Calculated properties

Calculations on an O vacancy with added H near the interface of orthorhombic Hf0.5Zr0.5O2(100) on amorphous Al2O3 (0.0 Å into the amorphous Al2O3 from interface 1) with TASK (remark: one site in one model; the passivant doesn't stay bonded at the defect; its depth differs with its charge; the same calculation in HSE06 missed its lab check) yield a defect charge transition energy (+3/+1) above the valence band edge of orthorhombic Hf0.5Zr0.5O2 of 2.74 eV.